At the optB88-vdW level, TaMo3Se3Te5 (space group P3m1, trigonal) (remark: doubtful: it includes the strain energy of another functional's geometry) shows a ΔH_f of -0.34 eV/atom. According to optB86b-vdW, Cs4CdZnSn2 (space group C2/m, monoclinic) (remark: doubtful: it includes the strain energy of another functional's geometry) has a ΔH_f of -0.26 eV/atom. According to DFT (LDA), CaTa2O6 (space group P4/mmm) (remark: doubtful: it includes the strain energy of another functional's geometry) has a ΔH_f of -3.42 eV/atom. According to rev-vdW-DF2, Sc2CI2 (space group P-3m1, trigonal) has a ΔH_f of -1.19 eV/atom. According to MS0, Cs2SrS2O8 (space group R-3m, rhombohedral) has a ΔH_f of -2.19 eV/atom. According to hybrid DFT (HSE06), CSi4 (space group I4_1/amd, tetragonal) has a ΔH_f of 0.27 eV/atom. According to MACE-MPA-0 (machine-learned potential), K7AgO4 (space group Imm2, orthorhombic) has a ΔH_f of -0.98 eV/atom. According to r²SCAN+rVV10, Sn3Si5C6Ge2 (space group P3m1, trigonal) has a ΔH_f of 0.33 eV/atom. According to r²SCAN+D3(BJ), C7H5Br2NO2 (space group P-1) has a ΔH_f of -0.20 eV/atom. At the DFT (PBEsol) level, In3Ga2N3Sb2 (space group Imm2, orthorhombic) shows a ΔH_f of -0.07 eV/atom. According to rev-vdW-DF2, Sc2S2Te (space group Immm, orthorhombic) has a ΔH_f of -1.86 eV/atom. According to DFT (r2SCAN), HfTiAl (space group P6_3/mmc, hexagonal) has a ΔH_f of -0.28 eV/atom. According to DFT (r2SCAN), Zr4Ni5Pt3Sn4 (space group P-43m, cubic) has a ΔH_f of -0.60 eV/atom. According to vdW-DF-cx, La2NiZnO6 (space group C2/m, monoclinic) has a ΔH_f of -2.64 eV/atom. According to DFT (PBEsol), VNiBi (space group P63/mmc) (remark: not the ground state) has a ΔH_f of 0.25 eV/atom. According to DFT (r2SCAN), Ru3AgCu2 (space group P3m1, trigonal) has a ΔH_f of 0.29 eV/atom. According to hybrid DFT (HSE06), Ta2Pt (space group I4/mcm, tetragonal) (remark: doubtful: it includes the strain energy of another functional's geometry) has a ΔH_f of -0.54 eV/atom. According to hybrid DFT (HSE06), Sc4AgCu2Zn (space group R-3m, rhombohedral) has a ΔH_f of -0.30 eV/atom. At the hybrid DFT (HSE06) level, Cu2ZnGeTe4 (space group Ama2, orthorhombic) (remark: doubtful: it includes the strain energy of another functional's geometry) shows a ΔH_f of -0.30 eV/atom. At the DFT (PBEsol) level, In3N2Sb (space group P31m) shows a ΔH_f of 0.24 eV/atom. According to DFT (PBEsol), LuGaF6 (space group R-3, rhombohedral) has a ΔH_f of -3.33 eV/atom. At the hybrid DFT (HSE06) level, Ag2In3Bi (space group Fmm2) shows a ΔH_f of -0.02 eV/atom. According to MACE-MPA-0 (machine-learned potential), In3Al4P4As3 (space group R3m, rhombohedral) has a ΔH_f of -0.38 eV/atom. At the DFT (r2SCAN) level, B4P3Bi (space group I-42m) shows a ΔH_f of -0.06 eV/atom.